Calculated properties

Within GGA-PBEsol, RuCsO3 (R-3m) is found to have a theoretical bandgap of 0.00 eV. Within optB88-vdW, C6H6IP (P2_1/m) (-0.8% uniaxial strain parallel to [010]) is found to have a theoretical bandgap of 2.37 eV. Within MN15-L, GaAl2Pt3Zr3 (Amm2) is found to have a theoretical bandgap of 0.00 eV. Pb3CdSe4 (Amm2) (at 4 GPa) was studied in HSE, where its theoretical bandgap equals 0.67 eV. Within HISS, Mn6Mo2NbSi3 (C2/m) is found to have a theoretical bandgap of 0.00 eV. Within r²SCAN0, InSeCl7 (P1) (at 1 GPa) is found to have a theoretical bandgap of 5.18 eV. Within GGA-PBEsol, Ta5Ag (C2/m) is found to have a theoretical bandgap of 0.00 eV. Mo3TiSSe7 (Pm) was studied in rev-vdW-DF2, where its theoretical bandgap equals 0.00 eV. C14H14N4O6 (P-1) (at 3 GPa) was studied in RS-DDH, where its theoretical bandgap equals 4.67 eV. HfWTe4 (Cm) (lattice fixed to that of WVTe4) was studied in rVV10, where its theoretical bandgap equals 0.00 eV. Measurements on SrS (Fm-3m) find a band gap of 4.3 eV (face-centred cubic). Within AM05, NaCl-type SrS is found to have a theoretical bandgap of 2.38 eV. C6Al2Cl10N2S4 (P-1) was studied in r²SCAN+D3(BJ), where its theoretical bandgap equals 0.91 eV.